Calculated properties

monoclinic ZrO2 (space group P21/c), La on Zr's site next to a vacancy of O, charge +2, spin 1/2, on the O site with 3 Zr at a mean 2.09 Å, about C1 symmetry / PBEsol on HSE06 geometries / integrated spin density summed over all La sites: 0.00 electrons / integrated spin density summed over all O sites: 1.04 electrons / integrated spin density summed over all Zr sites: -0.04 electrons
hexagonal lanthanum(III) oxide, point defect Mn<sub>La</sub>, charge state +2, S = 1, approximately C_3v symmetry / DFT-HSE06 / integrated spin density summed over all La sites: 0.01 electrons / integrated spin density summed over all Mn sites: 1.85 electrons / integrated spin density summed over all O sites: 0.14 electrons